bare Rh(111) slab, In atom (in C2H6In; bonded to 2 C, and to 3 Rh of the surface) of the adsorbed product of the step InMe3 → InMe2* + Me*, 1.01 nm⁻² coverage; r2SCAN on r2SCAN+rVV10 geometries (remark: the product may have lower forms); Bader effective charge of indium in the ground state: 0.97 e; QTAIM charge of In in the presence of the core hole, including the hole's charge: 1.11 e; gain in QTAIM electron population of the adsorbate due to the core hole (exaggerates the charge transfer): 0.84
amorphous Al2O3 on an amorphous SiO2 substrate, Si atom (bonded to 3 O at 1.62 to 1.63 Å and 1 Si at 2.31 Å; 1.5 Å from the defect's centre; 1.0 Å into the amorphous SiO2 from the interface) at an O vacancy (charge 0; 1.7 Å into the amorphous SiO2 from the interface) in a stack; HSE06 (remark: one small model of the interface); q_IAO(Si) in the ground state: 1.37 e
the gas-phase dissociation SiH(NHMe)⁺ → Si(NHMe) + H⁺; ωB97M-V//ωB97X-D3(BJ) (remark: not checked against measurements); ΔE of dissociation at 0 K: 8.44 eV
β-Si3N4(0001) termination carrying 6.0 NH2 + 6.0 NH per nm², B atom (in B2H5; bonded to 3 H and B, and to N of the surface; one of 2 alike) of the adsorbed product of the step N-H* + B2H6 → N-B2H5* + H2, 0.67 nm⁻² coverage; r2SCAN ΔSCF on r2SCAN+rVV10 geometries (remark: its lab check passed, but had no case like this; the product may have lower forms); BE(B 1s) relative to E_vac of the surface prior to adsorption (single-line experimental calibration): 193.67 eV
adsorbed CH3O on the Co/Si-terminated (100) surface of CoSi, supercell area of 1.17 nm²; rev-vdW-DF2 (remark: not checked against measurements; the surface itself rearranges; lies above a mixture of thinner and denser layers in rev-vdW-DF2); Ē_f per adsorbate (θ = 7.7 nm⁻², zero of energy: CH4(g), H2O(g), H2(g)): 0.44 eV
adsorbed CH3NH on Ru(0001); rev-vdW-DF2 (remark: this method missed its lab check); energy of formation from CH4(g), NH3(g) and H2(g): 0.09 eV
zinc-blende silicon carbide, interstitial Mn (Mn_i) diffusion, path: the lowest for long-range travel, charge +2; HSE06 (remark: not checked against measurements); diffusion barrier: 2.54 eV; migration volume ΔVm = ∂Em/∂P: 2.6 Å3; rate of change of the diffusion barrier with equibiaxial tensile strain in the (001) plane: -50 meV/%; lower limit over orientations of the slope of hopping barrier versus tensile strain, uniaxial loading along [110]: -81 meV/%; max. dE_m/dε over orientations (uniaxial stress ∥ [110], tensile ε > 0): 27 meV/%
a-GaZnO (Ga:Zn = 2:1), Ga atom (neighbours O at 1.81, 1.85, 1.88 and 1.88 Å; nearest metal Ga at 3.01 Å; 4.17 Å from the defect) at an O vacancy (charge +1; the missing O was bonded to 2 Ga and 1 Zn; nearest metals Ga at 1.5 Å, Zn at 2.3 Å, Ga at 2.4 Å, Ga at 3.0 Å and Ga at 3.1 Å); r2SCAN (remark: not checked against measurements; a learned potential made the glass; this method's Ga and In couplings were 30 to 70% too small in two measured radicals; the isotropic part lacks core polarization; this form is never the stable one in HSE06); Ga-69 isotropic HFCC: 51.0 MHz; ⁶⁹Ga hyperfine tensor principal component with the smallest absolute value: 47.9 MHz; ⁶⁹Ga hyperfine coupling Ayy (intermediate-magnitude principal value): 48.6 MHz; largest-magnitude ⁶⁹Ga A-tensor principal component: 56.6 MHz
gas-phase dissociative electron attachment e⁻ + Mo(EtCp)(NO) → Mo(EtCp) + NO⁻; PBE0-D3(BJ)//ωB97X-D3(BJ) (remark: not checked against measurements; a ground state's spin is unsure); thermodynamic threshold (T = 0 K): 3.40 eV
near-interfacial V_O in an amorphous SiO2/InGaZnO4 bilayer, both layers amorphous, 0.3 Å into the amorphous SiO2 from interface 1, at a site bonded to 1 In + 1 Si + 1 Zn, Fermi level at the VBM of amorphous InGaZnO4, against O2 molecules; HISS (remark: one site in one model; a nearby site is lower; a lower state of another sort isn't counted; not converged with the cell's size; not checked against measurements); ΔEf, charge state +2: -1.24 eV
tetragonal P42/nmc phase of Hf0.5Zr0.5O2 with Al on 6.25% of the cation sublattice, 1.56% of O sites vacant for charge compensation and a further 1.56% vacant without compensation, unstressed, disorder represented by a single Hf15Zr15Al2O62 quasirandom cell; HSE06 (remark: not checked against measurements; the tetragonal cell is distorted, and is tetragonal only on average); calculated band gap (counting any defect levels): 2.26 eV
bare Cu(111), B atom (bonded to 3 H, and to 3 Cu of the surface) of intact adsorbed BH3, coverage 1.14 per nm²; r2SCAN on r2SCAN+rVV10 geometries; Bader effective charge of boron in the ground state: 1.28 e; QTAIM charge of B in the presence of the core hole, including the hole's charge: -0.43 e; gain in QTAIM electron population of the adsorbate due to the core hole (exaggerates the charge transfer): 0.97
wurtzite zinc oxide (space group P63mc), S-on-O substitution, charge-neutral; PBEsol; sulfur–zinc distance for the 3 closest zinc neighbors: 2.22 angstrom; radial force constant kr between S and each of its 3 nearest Zn neighbours: 7.4 eV/Å²; interatomic distance r(S–Zn) to the 4th closest Zn atom: 2.24 angstrom; k_stretch(S–Zn) for the 4th nearest Zn: 6.6 eV/Å²
NaAlGe (space group P4/nmm), r2SCAN structure; r2SCAN + SOC + Boltzmann transport with a constant mean free path (remark: the same calculation in r2SCAN missed its lab check; so anisotropic that a polycrystal's value can lie far from the mean); weak-field ordinary Hall coefficient at 295 K with the magnetic field along the a axis: 275 ×10⁻¹⁰ m³/C; RH (ordinary, B → 0, B ∥ c, T = 295 K, negative if electron-like): -23.8 ×10⁻¹⁰ m³/C; orientationally averaged weak-field ordinary Hall coefficient at 295 K: 176 ×10⁻¹⁰ m³/C
NH3* on F-precovered Mo(321), 7.2 F nm⁻², supercell area of 1.11 nm²; r2SCAN+rVV10//rev-vdW-DF2 (remark: the same calculation in rev-vdW-DF2 missed its lab check on clean surfaces); ΔE_ads (negative for stable adsorption): -1.43 eV; change in E_ads with respect to the pristine surface (positive = less strongly bound): -0.14 eV
hexagonal ZnO (P63mc) with Y substituting for 2.78% of the Zn atoms (1.2×10²¹ cm⁻³), periodically repeated neutral dopants, lattice constants fixed at the undoped r2SCAN values, no SOC; r2SCAN (remark: not checked against measurements); EF − E_CBM: 1.194 eV
amorphous In-Zn oxide (In:Zn = 1:3), O atom (bonded to 2 In and 2 Zn at 2.00 to 2.16 Å), defect-free, quenched sample 1; HSE06 on r2SCAN geometries (remark: such values missed their lab check; a learned potential made the glass); ¹⁷O C_Q: -1.45 MHz
amorphous In-Ga-Zn oxide (In:Ga:Zn = 2:1:1), O atom (neighbours Ga at 1.80 Å (which has 4 O), Ga at 1.81 Å (4 O), In at 2.60 Å (6 O)), defect-free, quenched sample 2; r2SCAN ΔSCF (remark: not checked against measurements; a learned potential made the glass); ΔBE(O 1s) relative to the O mean in the defect-free film: 0.08 eV
bare monoclinic HfO2(-111), Si atom (in C3H10NSi; bonded to N and 3 C) of reacted SiMe3(NHSiMe3) (split into C3H9Si (on O) and C3H10NSi (on Hf)), coverage 0.76 per nm²; r2SCAN ΔSCF on r2SCAN+rVV10 geometries (remark: not checked against measurements; other products may be lower); core-level Si 2p3/2 binding-energy shift (relative to Si bonded to N and 3 C in gaseous SiMe3(NHSiMe3)): -0.76 eV; initial-state part of the Si 2p3/2 shift (relative to Si bonded to N and 3 C in gaseous SiMe3(NHSiMe3)): 0.34 eV; final-state (screening) part of the Si 2p3/2 shift (relative to Si bonded to N and 3 C in gaseous SiMe3(NHSiMe3)): -1.10 eV
vacancy-compensated Ge-doped rocksalt GaN (Ge on 6.25% and vacancies on 2.08% of all cation sites), unstressed, disorder represented by a single Ga44Ge3N48 quasirandom cell; HSE06 on r2SCAN+rVV10 geometries (remark: the same calculation in r2SCAN+rVV10 missed its lab check); relative energy with respect to the wurtzite phase: 887.6 meV per formula unit
a-InGaZnO4, O atom (bonded to 1 In, 1 Ga and 1 Zn; 3.97 Å from the defect) at interstitial H (charge -1; as H on metal; nearest metals In at 1.8 Å, In at 2.0 Å, Ga at 2.7 Å, Zn at 2.7 Å and Zn at 3.0 Å); r2SCAN (remark: not checked against measurements; a learned potential made the glass; usually not the lowest form at this charge; includes a lasting rearrangement of the glass; without the cell's charged background, about 0.2 eV higher per unit of positive charge; with the core hole its sign may differ); O 1s binding energy shift without final-state effects, relative to the O average in the defect-free film: -0.04 eV; change in the atom's initial-state O 1s binding energy on introducing the defect: -0.09 eV
the reaction cyclo[CH(Si)CHCHCHCH]* → (Cp)* + Si* on Si-terminated PtSi(011) (axes b < a < c); harmonic transition-state theory on RPBE//rev-vdW-DF2; lg(k_fwd/s⁻¹) at 200 °C: 6.9; lg(k_fwd/s⁻¹) at 300 °C: 8.1; lg(k_fwd/s⁻¹) at 400 °C: 9.0; log₁₀(k_−1/s⁻¹), reverse step, per site with θ = 1 for each reacting adsorbate, T = 300 °C: 9.6
interstitial H in a non-crystalline In-Ga-Zn mixed oxide (In:Ga:Zn = 1:4:1 by moles of metal), -1 charge, hydroxyl H on an O linked to Ga at 2.03, 2.06 Å and In at 2.49 Å, next O at 1.9 Å from H; r2SCAN (remark: a learned potential made the glass; this method's wavenumbers just missed their lab check); harmonic O-H stretching frequency: 3374 cm⁻¹; oxygen–hydrogen bond length: 0.983 angstrom; q_Bader(H): 0.60 e
gas-phase dissociative ionization e⁻ + SeMeCl → SeCl + CH3⁺ + 2 e⁻; CCSD(T)//ωB97X-D3(BJ) (remark: not checked against measurements); thermodynamic threshold (T = 0 K): 12.40 eV
sinoite (disilicon dinitride oxide), Al-on-Si substitution, charge +1, spin 1, about C1 symmetry, nucleus: N with 2 Si at 1.69 to 1.71 Å and 1 Al at 1.79 Å, 2.9 Å from the atom with the most spin; HSE06; smallest-magnitude principal value of the ¹⁴N hyperfine tensor: 1.49 MHz; principal component of A(¹⁴N) with the second-largest magnitude: 1.75 MHz; largest-magnitude principal value of the ¹⁴N hyperfine tensor: 7.19 MHz; core-polarization contribution to the ¹⁴N isotropic hyperfine coupling constant: -1.93 MHz
the gas-phase dissociation FeCp(SiH3)(CO)2 → FeCp(SiH3)(CO) + CO; r2SCAN-D4//ωB97X-D3(BJ) (remark: not checked against measurements; the double hybrid and the other functionals disagree); bond dissociation energy (BDE) at 0 K: 2.37 eV
single strontium adatom on suspended monolayer InSe without defects; HSE06+rVV10 on r2SCAN+rVV10 geometries (remark: the same calculation in r2SCAN+rVV10 missed its lab check; may not be converged; a lower state that displaces an atom of the sheet isn't counted); E_bind at the most favourable binding site, free-atom reference, positive when bound: 1.25 eV
amorphous SiO2 (4.1 F nm⁻²), ligand transfer F* + AlCl(CH3)2 → CH3* + AlFCl(CH3), which hands CH3 to a top Si atom (originally bonded to 3 O and 1 F), 1.45 nm² supercell; transition-state theory on r2SCAN+rVV10 (remark: this method missed its lab check on barriers; a higher saddle may lie on the way; one patch of a glass that a learned potential made); log10 of the reaction rate per free site (s⁻¹) from the gas at 1 Torr and 150 °C: -7.1; log10 of the reaction rate per free site (s⁻¹) from the gas at 1 Torr and 250 °C: -5.9; log10 of the reaction rate per free site (s⁻¹) from the gas at 1 Torr and 350 °C: -5.1; log10 of the surface reaction rate constant in s⁻¹ at 150 °C, from the adsorbed state: -3.8; log10 of the surface reaction rate constant in s⁻¹ at 250 °C, from the adsorbed state: -1.0; log10 of the surface reaction rate constant in s⁻¹ at 350 °C, from the adsorbed state: 1.0
adsorbed O3 on Ir(111); optB88-vdW//rev-vdW-DF2 (remark: the same calculation in rev-vdW-DF2 missed its lab check; some starts fell apart, so it may be short-lived); ΔE_ads (negative for stable adsorption): -2.73 eV; E_f (vs. H2O(g), H2(g)): 5.79 eV
initially bare cubic TaN(100), after adsorbing 7.8 Cl per nm², reaction Cl(g) → Cl(surface), 0.77 nm² cell; RPBE//r2SCAN+rVV10 (remark: not checked against measurements; r2SCAN+rVV10's magnetism here may be an artefact; the starting surface has a lower form); average ΔE of reaction over the coverage range from zero to the present coverage: -3.37 eV
ionizing electron–P(NH2)2 collision producing P(NH2) + NH2⁺ + 2e in the gas phase; ωB97M-V//ωB97X-D3(BJ) (remark: not checked against measurements; a ground state's spin is unsure); thermodynamic threshold (T = 0 K): 14.50 eV
W on Ti's site in amorphous TiN, mean over sites; r2SCAN (remark: a learned potential made the glass); W Bader charge: 1.36 e; Bader atomic volume of W: 14.9 Å3; atomic magnetic moment of W: 0.0 Bohr magnetons; distance from W to its nearest neighbor: 2.00 angstrom